DFT results

Cs2SrMgBi2 (P-4m2) by hybrid DFT (HSE06) => theoretical largest energy gap near the Fermi level 1.060 eV, theoretical occupied-unoccupied gap 1.060 eV
TiSn₄Se₁₀ (P3̄m1) by DFT (LDA) (remark: doubtful: it includes the strain energy of another functional's geometry) => formation energy -0.47 eV atom⁻¹
Cs3PtH5 (P4/mbm), Ag substituting for Pt, 1 in 4 by DFT (r2SCAN) => net spin magnetisation per cell 1 μ_B, largest single-site spin moment (m_max) 0.193 μ_B
Al₈Si (I4/mmm) by DFT-PBEsol (remark: without LO-TO splitting) => maximum zone-center phonon frequency (no LO-TO splitting) 300 1/cm
trirutile LiNbWO₆, (100) surface plane, 4.7 Å film by optPBE-vdW => E_vac − E_VBM 7.97 eV
FeNi2 (P-62m), (10-10) surface, 5.9 Å film by HSE12 (remark: doubtful: it includes the strain energy of another functional's geometry) => specific surface energy 1.81 J/m²
SnTeS₄ (P2/m), atomically thin sheet, 2 layers by HSE12s => E_vac − E_VBM 6.29 eV
1T-niobium ditelluride, tin on the tellurium site, 25% Sn by r2SCAN+D3(BJ) => DOS within ~0.4 eV of E_F 0.560 states/eV per atom
RbLi2F3 (Immm), (100) surface, 7.7 Å film by DFT (r2SCAN) => theoretical smallest valence-to-conduction band gap at the same k-point 6.758 eV
CdHgZn₃Te₅ (R3m), (112̄0) surface plane, 4.4 Å film by HISS (remark: doubtful: it includes the strain energy of another functional's geometry) => specific surface energy 0.20 J/m²
MgCd₂HgSe₄ (I4̄2m) by DFT (r2SCAN) => theoretical largest energy gap near the Fermi level 1.121 eV, theoretical occupied-unoccupied gap 1.121 eV
NbSn2S3Se3 (P3m1), Cl substituting for Se (site 1 of 3), 1 in 12 by rVV10 (remark: doubtful: the average over energy may be far from the value at the Fermi level itself, and can even change the other way) => DOS within ~0.4 eV of E_F 0.260 states/eV per atom